{"compound": "ThCrS3", "space_group": "Pnma", "system": "(001) surface, 11.7 Å film", "method": "DFT-PBEsol", "remark": "not the ground state", "specific surface energy [J/m2]": 0.79}
{"compound": "Si3CSn2", "space_group": "Cm, monoclinic", "system": "(0 1 0)-oriented surface, slab thickness = 3.8 Å", "method": "PET-OMAD-S (machine-learned potential)", "specific surface energy [J/m2]": 0.88}
{"compound": "Co2Pt2Ni5", "space_group": "C2/m", "system": "(100) surface, 10.2 Å film", "method": "EAM (force field)", "specific surface energy [J/m2]": 2.30}
{"compound": "CaAl4", "space_group": "I4/mmm, tetragonal", "system": "(1 0 0)-oriented surface, slab thickness = 10.7 Å", "method": "DFT-r2SCAN", "specific surface energy [J/m2]": 0.86}
{"compound": "ordered In0.5Ga0.5As", "space_group": "R-3m, rhombohedral", "system": "(11-20)-oriented surface, slab thickness = 3.9 Å", "method": "r2SCAN+SOC", "remark": "doubtful: it includes the strain energy of another functional's geometry", "specific surface energy [J/m2]": 0.39}
{"compound": "ZrAg2In", "space_group": "Fm-3m, cubic", "system": "(1 1 0)-oriented surface, slab thickness = 7.1 Å", "method": "rev-vdW-DF2", "remark": "doubtful: it includes the strain energy of another functional's geometry", "specific surface energy [J/m2]": 1.35}
{"compound": "V11Ir", "space_group": "Immm", "system": "(001) surface, 6.2 Å film", "method": "DFT-HSE06", "remark": "doubtful: it includes the strain energy of another functional's geometry", "specific surface energy [J/m2]": 3.12}
{"compound": "Ni (nickel)", "space_group": "Fm-3m, cubic", "system": "(1 1 0)-oriented surface, slab thickness = 6.1 Å", "method": "DFT-PBEsol", "specific surface energy [J/m2]": 2.68, "expt.": "Ni (Fm-3m): mean surface energy = 1.82 J/m²"}
{"compound": "KNa2Sb", "space_group": "Fm-3m, cubic", "system": "(1 1 0)-oriented surface, slab thickness = 10.9 Å", "method": "HISS", "remark": "doubtful: it includes the strain energy of another functional's geometry", "specific surface energy [J/m2]": 0.39}
{"compound": "V3Cr5", "space_group": "P4/mmm, tetragonal", "system": "(1 1 0)-oriented surface, slab thickness = 4.0 Å", "method": "DFT-r2SCAN", "specific surface energy [J/m2]": 3.34}
{"compound": "Fe2CoAl", "space_group": "F-43m, cubic", "system": "(1 1 0)-oriented surface, slab thickness = 8.0 Å", "method": "DFT-PBEsol", "specific surface energy [J/m2]": 2.58}
{"compound": "Pd4CuSn", "space_group": "C2/m", "system": "(010) surface, 12.9 Å film", "method": "SOGGA", "remark": "doubtful: it includes the strain energy of another functional's geometry", "specific surface energy [J/m2]": 1.81}
{"compound": "TiRh8", "space_group": "I4/mmm, tetragonal", "system": "(1 1 0)-oriented surface, slab thickness = 22.8 Å", "method": "DFT-r2SCAN", "specific surface energy [J/m2]": 2.42}
{"compound": "Zr5CN4", "space_group": "Immm, orthorhombic", "system": "(0 1 0)-oriented surface, slab thickness = 9.1 Å", "method": "DFT-HSE06", "remark": "doubtful: it includes the strain energy of another functional's geometry", "specific surface energy [J/m2]": 1.55}
{"compound": "Ga2AlN2P", "space_group": "Imm2, orthorhombic", "system": "(1 0 0)-oriented surface, slab thickness = 10.2 Å", "method": "r2SCAN+SOC", "remark": "doubtful: it includes the strain energy of another functional's geometry", "specific surface energy [J/m2]": 1.01}
{"compound": "Mo4Cr3", "space_group": "I4/mmm, tetragonal", "system": "(1 0 0)-oriented surface, slab thickness = 7.5 Å", "method": "DFT-r2SCAN", "specific surface energy [J/m2]": 3.36}